amorphous In-Ga mixed oxide with a molar In-to-Ga ratio of 3:1, In atom (with a share of the trapped electrons; neighbours O at 2.10, 2.15 and 2.21 Å; nearest metal In at 3.07 Å; 2.59 Å from the defect) at interstitial H (charge -1; as a hydroxyl; nearest metals In at 2.6 Å, In at 2.6 Å, In at 2.9 Å, In at 3.2 Å and In at 3.5 Å) by LAK on r²SCAN geometries (remark: such values missed their lab check, which had only other elements; a learned potential made the glass; metals trap two of the electrons, and in HSE06 such forms are almost never as stable as charge +1; the sign means little, as η is near 1) → quadrupole coupling C_Q of ¹¹⁵In -251 MHz, field-gradient asymmetry η 0.87
non-crystalline Al₂O₃ carrying 7.2 OH per nm² of surface, N atom (in C16H41N4Ta; bonded to H, 2 C and Ta; donating an H bond to O) of reacted Ta(NtBu)(NEt2)3 (turned into C16H41N4Ta (with H2 from the slab, on O)), adsorbed at a surface density of 0.45 × 10¹⁴ per cm² by HSE06 ΔSCF on r²SCAN+rVV10 geometries (remark: its lab check passed, but had no case like this; one small patch, and a learned potential made the glass; the surface is metastable, as it has a lower form; other products may be lower) → core-level N 1s binding energy (from the vacuum level of the adsorbate-free surface, calibrated to one measured line) 404.32 eV
SiON wet-etch step in which HF cleaves the Si-O bond of the model cluster Si(NHSiH₃)(OSiH₃)(OH)-OSiH₃ in water, microsolvated by 3 extra waters, 1 mol/L etchant, associative route by ωB97M-V/SMD//B3LYP-D4 (remark: this method missed its lab check) → Gibbs energy of the reactant complex relative to the separated reactants (25 °C) 20.2 kJ/mol
HfO₂ (space group P4₂/nmc), Co_Hf by r2SCAN meta-GGA (remark: this charge state isn't settled) → local moment on the Co atom (charge +6, in its PAW sphere) 1.27 μB, local moment on the Co atom (charge +4, in its PAW sphere) 0.80 μB, local moment on the Co atom (charge -1, in its PAW sphere) 3.06 μB, local moment on the Co atom (charge -2, in its PAW sphere) 2.68 μB, local moment on the Co atom (charge -4, in its PAW sphere) 1.46 μB